At the r²SCAN with half a core hole level, an O atom (neighbours Zn at 1.88 Å (which has 3 O), Zn at 1.98 Å (4 O), Zn at 2.05 Å (4 O), Zn at 2.12 Å (4 O); 2.34 Å from the defect) at an O vacancy (charge +2; the missing O was bonded to 2 In and 2 Zn; nearest metals Zn at 2.2 Å, In at 2.3 Å, In at 2.4 Å, Zn at 2.5 Å and Zn at 3.4 Å) in InGaZnO<sub>4</sub> (amorphous) (broadened by 1 eV, energy scale aligned to the experimental peak of ZnO) (remark: not checked against measurements; a learned potential made the glass) shows a peak absorption cross section at the oxygen K edge (1st peak out of 3) of 1.18 Mb, an oxygen K-edge photoabsorption cross section at peak 2 of 3 of 0.96 Mb and an O K-edge XAS peak height (absolute cross section, 3rd of 3 peaks) of 0.63 Mb.